DFT results

As dangling bond (backed by two Ga) with O in place of the As near the interface of Al2O3 on As-terminated GaAs(001), 0.7 Å into the GaAs from interface 1, the upper As-terminated (001) face of GaAs against Al2O3 by HSE06 (remark: one site in one model; shallow levels aren't counted) -> defect charge q stable over the whole GaAs bandgap 0.00 e